DFT results

With MACE-MPA-0 (machine-learned potential), we obtain for ordered Al0.5Ga0.5 (P4/mmm, no. 123) (P = 8 GPa) a frequency of the lowest Γ-point optical mode (negative values denote imaginary frequencies) of 171.4 cm^-1.
With MACE-MPA-0 (machine-learned potential), we obtain for ordered Sn0.75Ge0.25 (C2/c, no. 15) a mean atomic volume of 26.1 A^3/atom.
With MACE-MPA-0 (machine-learned potential), we obtain for TiHfSnSrO6 (F-43m, no. 216) a mean atomic volume of 13.2 A^3/atom.
With PBE, we obtain for MoW2Nb2 (C2/m, no. 12) ((001) biaxial strain, ε_∥ = -3%, ε_⊥ = 0) a density of states N(E) averaged over approximately E_F ± 0.2 eV of 0.489 states/eV per atom.
Calculations on TiSnPb2O6 (Pmm2, no. 25) with LDA (remark: doubtful: it includes the strain energy of another functional's geometry) yield a heat of formation of -2.10 eV atom⁻¹.
Calculations on SnS2 (Fd-3m, no. 227) (biaxial ε_∥ = +1%, (001) plane) with PBE (remark: doubtful) yield a static k value of 14.2. As measured, unstrained SnS2 (P-3m1) has a static permittivity of 17.8 (in the basal plane, infrared reflectivity).
Calculations on Cd3S2Se (P-3m1) with PET-OMat-S (machine-learned potential) yield a bulk elastic modulus of 67 GPa.
With PBE, we obtain for Co3Ag3Sn2 (R3m) (spins alternating (10-10) planes) a calculated VBM–CBM gap of 0.00 eV.
With PET-OMat-S (machine-learned potential), we obtain for LiC (F-43m) an E − E(Immm) of 2394 meV atom⁻¹.
Calculations on Ni3FeLi2O8 (R-3m, no. 166) (biaxial ε_∥ = +2.25%, (0001) plane) with optB88-vdW yield a density of states N(E) averaged over approximately E_F ± 0.4 eV of 0.447 states/eV per atom and a highest spin moment of any atom of 1.306 μ_B.
Calculations on Nb2SeS (P-6m2) with PET-OMat-S (machine-learned potential) (remark: without LO-TO splitting) yield a top zone-centre optical mode of 304 cm^-1.
With PBEsol, we obtain for In2CoNiBi2 (R3m) (+0.75% uniaxial strain along [0001]) a mean transverse normal strain of -0.288 %.